{"compound": "amorphous SiO2 of low density", "system": "one CO molecule, at one cell's lowest site, centred 3.28 Å from the nearest atom of the undisturbed glass, closest contact C to O 3.23 Å, at rest", "method": "r²SCAN+rVV10", "remark": "the glass is a bond-switching model", "net AIM charge on the molecule [e]": 0.00, "intramolecular bond distance [Å]": 1.136, "maximum displacement d_max of any glass atom [Å]": 0.02, "glass strain energy [eV]": 0.00}
{"compound": "PSG with a 1:8 P:Si atomic ratio (modeled as Si32P4O74)", "system": "one triplet O2 molecule, most stable site in a single supercell, center 2.73 Å from the nearest unperturbed host atom, shortest guest–host distance d(O–O) = 2.78 Å, static", "method": "r²SCAN+rVV10", "remark": "the glass is a bond-switching model; the search can miss sites where the gas takes an electron or reacts", "net AIM charge on the molecule [e]": -0.02, "molecular spin moment ratio μ_mol/μ_free": 0.99, "intramolecular bond distance [Å]": 1.222, "maximum displacement d_max of any glass atom [Å]": 0.09, "glass strain energy [eV]": 0.01}
{"compound": "hydrogenated amorphous silicon carbonitride (SiCN:H) with 39% H (modelled as Si36N22C28H54)", "system": "one NH3 molecule, at one cell's bottleneck, centred 1.9 Å from the nearest atom of the undisturbed glass, closest contact N to H 2.02 Å, at the transition state", "method": "r²SCAN+rVV10", "remark": "the glass is a bond-switching model", "net AIM charge on the molecule [e]": 0.00, "internuclear distance of the longest bond in the molecule [Å]": 1.022, "maximum displacement d_max of any glass atom [Å]": 0.51, "glass strain energy [eV]": 0.23}
{"compound": "amorphous Si42C10O64 cell representing H-free SiOC with 9 at.% C", "system": "one triplet O2 molecule, at one cell's bottleneck, in a ring of 6 Si, 1 C and 5 O atoms, centred 1.7 Å from the nearest atom of the undisturbed glass, closest contact O to O 2.31 Å, at the transition state", "method": "r²SCAN+rVV10", "remark": "the glass is a bond-switching model; the search can miss sites where the gas takes an electron or reacts", "net AIM charge on the molecule [e]": -0.09, "molecular spin moment ratio μ_mol/μ_free": 0.95, "intramolecular bond distance [Å]": 1.229, "maximum displacement d_max of any glass atom [Å]": 0.67, "glass strain energy [eV]": 0.86}
{"compound": "methylated silica glass (SiCOH) with equal numbers of methyl groups and Si atoms (simulation cell Si22C22O33H66)", "system": "one CO molecule, site of lowest insertion energy in one supercell, nearest atom of the unperturbed glass 2.31 Å from its center, tightest contact O–H 2.62 Å, thermal motion neglected", "method": "r²SCAN+rVV10", "remark": "the glass is a bond-switching model", "net AIM charge on the molecule [e]": -0.02, "intramolecular bond distance [Å]": 1.138, "maximum displacement d_max of any glass atom [Å]": 1.72, "glass strain energy [eV]": 0.03}